DFT results

Within r²SCAN, Ga2Co3Ge2 (Immm, no. 71) is found to have a real dielectric function ε_1(633 nm) of 2.5 and an ε_2 at 633 nm of 16. Within r²SCAN, CuNiFe2N (P4/mmm, no. 123) is found to have a real dielectric function ε_1(633 nm) of 5.0 and an ε_2 at 633 nm of 15. Within r²SCAN, HfTa5Nb6 (Immm) is found to have a real dielectric function ε_1(633 nm) of -5.6 and an ε_2 at 633 nm of 9.4. GaInPd2 (P6_3/mmc, no. 194) was studied in r²SCAN, where its real dielectric function ε_1(633 nm) equals -1.6 and its ε_2 at 633 nm equals 16. Within r²SCAN, IrRuMnTi (F-43m, no. 216) is found to have a real dielectric function ε_1(633 nm) of 15 and an ε_2 at 633 nm of 29. Within r²SCAN, CuPt3Sr2 (R-3m, no. 166) is found to have a real dielectric function ε_1(633 nm) of -1.4 and an ε_2 at 633 nm of 21. Within r²SCAN, Ga8Pt3Pd2 (Cmmm, no. 65) is found to have a real dielectric function ε_1(633 nm) of -8.5 and an ε_2 at 633 nm of 16. Within r²SCAN, Al4Ga2Zn (R-3m, no. 166) is found to have a real dielectric function ε_1(633 nm) of -59 and an ε_2 at 633 nm of 27. Within r²SCAN, Hf3AlN (Cmcm) is found to have a real dielectric function ε_1(633 nm) of 4.8 and an ε_2 at 633 nm of 19. Ni2ZrLa (P4/mmm, no. 123) was studied in r²SCAN, where its real dielectric function ε_1(633 nm) equals -0.34 and its ε_2 at 633 nm equals 17. Within r²SCAN, Al4Ni3Fe (P4/mmm, no. 123) is found to have a real dielectric function ε_1(633 nm) of -3.1 and an ε_2 at 633 nm of 12. Zn2Pd2MgSr (P-3m1, no. 164) was studied in r²SCAN, where its real dielectric function ε_1(633 nm) equals -8.3 and its ε_2 at 633 nm equals 16. Within r²SCAN, Au6ZrHf (Pmm2, no. 25) is found to have a real dielectric function ε_1(633 nm) of 1.4 and an ε_2 at 633 nm of 17. AuCuSb4 (P2_1/c, no. 14) was studied in r²SCAN, where its real dielectric function ε_1(633 nm) equals -11 and its ε_2 at 633 nm equals 33. Fe2Ce5B6 (R-3m, no. 166) was studied in r²SCAN, where its real dielectric function ε_1(633 nm) equals 4.8 and its ε_2 at 633 nm equals 22. ZnMg23Y6 (Fm-3m, no. 225) was studied in r²SCAN, where its real dielectric function ε_1(633 nm) equals -11 and its ε_2 at 633 nm equals 21. Within r²SCAN, InPd4Ca2As3 (P-4m2, no. 115) is found to have a real dielectric function ε_1(633 nm) of -6.8 and an ε_2 at 633 nm of 9.6. Al2Y6ON (Fm-3m, no. 225) was studied in r²SCAN, where its real dielectric function ε_1(633 nm) equals -0.37 and its ε_2 at 633 nm equals 33. Within r2SCAN+rVV10, Y4C2Te (R-3m, no. 166) is found to have a real dielectric function ε_1(633 nm) of 8.2 and an ε_2 at 633 nm of 8.4. Fe2Ta2Y (I4/mmm, no. 139) was studied in r²SCAN, where its real dielectric function ε_1(633 nm) equals 4.4 and its ε_2 at 633 nm equals 23. Within r2SCAN+rVV10, SnY6Ge2Te3 (C2/m, no. 12) is found to have a real dielectric function ε_1(633 nm) of 5.9 and an ε_2 at 633 nm of 11. Ga2Zn2ZrHf (P-3m1, no. 164) was studied in r²SCAN, where its real dielectric function ε_1(633 nm) equals 4.2 and its ε_2 at 633 nm equals 21. Within r²SCAN, FeAgAl2 (P4/mmm) is found to have a real dielectric function ε_1(633 nm) of -2.1 and an ε_2 at 633 nm of 16. SnPt3La4 (Pmm2, no. 25) was studied in r²SCAN, where its real dielectric function ε_1(633 nm) equals 0.09 and its ε_2 at 633 nm equals 15.